Calculated properties

Compound & Symmetry & Case & Theory & Result \\
\hline
Nb$_{2}$W$_{3}$Mo$_{2}$ & R$\bar{3}$m & neutral V$_\text{W}$ (next to 1 Mo, 3 Nb and 4 W), 28-atom cell & HISS & density of states within about 0.4 eV of the Fermi energy 0.476 states/eV per atom \\
NbRuCu$_{4}$ & F$\bar{4}$3m & - & DFT-r2SCAN & density of states within about 0.4 eV of the Fermi energy 0.573 states/eV per atom \\
PdTeI & P42/mmc & - & PBEsol+DMFT & largest paramagnetic-state d-shell local moment at long times 0.000 μB; max. instantaneous d moment 0.758 μB; quasiparticle mass enhancement factor m*/m$_{b}$ 1.016 \\
Cu$_{2}$GeTe$_{3}$ & - & (010)-oriented slab, about 13 Å thick & DFT-PBEsol & lattice constant a 4.269 Å; cell length b 5.862 Å; avg. NN distance r$_{NN}$ 2.509 Å; thickness excluding van der Waals radii 10.80 Å \\